RPBE//rev-vdW-DF2 run on the reaction NH3* → NH2* + H* on Mo(110) precovered with 6.2 Br per nm², 1.12 nm² cell (remark: any barrier to entering the layer is left out) finished: saddle-point energy with respect to the gaseous reactant = 0.60 eV
rev-vdW-DF2 run on reaction Ru(cymene)(chd)* → Ru(chd)* + cymene* on Ru(0001) precovered with 0.6 cymene per nm², 1.59 nm² cell, chd: 1,3-cyclohexadiene, cymene: p-cymene (remark: this method missed its lab check on clean surfaces' barriers; the barrier may be too high, as the path starts above the reactants' lowest state; any barrier to entering the layer is left out) finished: saddle-point energy with respect to the gaseous reactant = -0.54 eV